We ran BEEF-vdW on PtS in P42/mmc (-1.5% uniaxial strain along [100]) (remark: without LO-TO splitting) and found that its highest-frequency Γ mode without LO–TO splitting is 440 cm⁻¹.

When GaBrCl₂ in P1 (in the InBrCl₂ lattice) is calculated with HSE06+D3 (remark: without LO-TO splitting), the highest-frequency Γ mode without LO–TO splitting is 293 cm⁻¹.